Computed values

According to hybrid DFT (HSE06), HoBiS₃ [Pnma, #62] (temperature: 300) has a lattice thermal conductivity along c at 300 K by the Boltzmann equation in HSE06 of 1.33 W/(m K). According to DFT (r2SCAN), the (11-23) surface of Ti3O2 [R-3c] has a surface energy of 1.70 J/m2. At the r²SCAN+rVV10 level, Pb [Fm-3m] shows a shear modulus of 11 GPa and a Young's modulus of 32 GPa. In experiments on Pb (Fm-3m), the shear modulus is 5.4 GPa and the Young's modulus is 16 GPa (thin rod). According to hybrid DFT (HSE06), K₂Te₂ [P6₃/mmc, #194] has a calculated least direct gap of 1.46 eV.